First-principles data

We ran HSE on Ga3NdCaO7 (P21, No. 4) (remark: 4f moments left out) and found that its net spin moment is 0.00 μB per atom.
We ran r2SCAN+rVV10 on In2HgIr (P42/mnm, No. 136) and found that its net spin moment is 0.00 μB per atom.
When AuPb3K5I12 (Pm, No. 6) is calculated with r²SCAN, the net spin moment is 0.00 μB per atom.
When Ta2SbO6F3 (P-3c1, No. 165) is calculated with r²SCAN, the net spin moment is 0.00 μB per atom.
We ran r2SCAN+rVV10 on Ga3Ni4Sb (Im-3m, No. 229) and found that its net spin moment is 0.00 μB per atom.
We ran r²SCAN on InSi24As8 (P-3m1, No. 164) and found that its net spin moment is 0.00 μB per atom.
We ran HSE on BeSi3O7 (Aem2, No. 39) and found that its net spin moment is 0.00 μB per atom.
When o-HfO2 (Pca21, No. 29) is calculated with HSE, the net spin moment is 0.00 μB per atom.
We ran r²SCAN on InSeO5H (Pnma, No. 62) and found that its net spin moment is 0.00 μB per atom.
When AlPO4 (I41/a, No. 88) is calculated with r²SCAN, the net spin moment is 0.00 μB per atom.
We ran r²SCAN on W16Zr7BiO64 (R3, No. 146) and found that its net spin moment is 0.00 μB per atom.
When ordered Cd0.25Zn0.75O (P-43m, No. 215) is calculated with HSE, the net spin moment is 0.00 μB per atom.
We ran r²SCAN on Al2GeTe (P3m1, No. 156) and found that its net spin moment is 0.00 μB per atom.
When Al5O6 (P21/m) is calculated with r²SCAN, the net spin moment is 0.00 μB per atom.
When BaS2 (P63/mmc, No. 194) is calculated with HSE06+D3, the net spin moment is 0.00 μB per atom.
We ran r2SCAN+rVV10 on NH4Be2BO3F2 (R3, No. 146) and found that its net spin moment is 0.00 μB per atom.